Calculated properties

FePt2Ni [P4/mmm], -0.75% biaxial strain in the (001) plane
functional: DFT-r2SCAN
net spin moment: 1.28 μ_B/atom